Computed values

HSE06 ΔSCF on r²SCAN+rVV10 geometries run on (-111)-oriented monoclinic ZrO2 after surface hydroxylation (4.5 × 10¹⁴ OH/cm² in bridging sites), Zr atom (in C7H12NZr; bonded to H, N and 5 C, and to 2 O of the surface) of the adsorbed product of the step O-Zr(C5H5)(NMe2)2* → O-ZrH(C5H5)(NMe2)* + MeN=CH2 (earlier: ZrCp(NMe2)3 binds at O-H and loses NMe2 as HNMe2), coverage 0.75 per nm² (remark: its lab check passed, but had no case like this; the product may have lower forms; less sure for a transition metal in a compound) finished: core-level Zr 3d5/2 binding-energy shift (relative to the substrate's own line) = -0.77 eV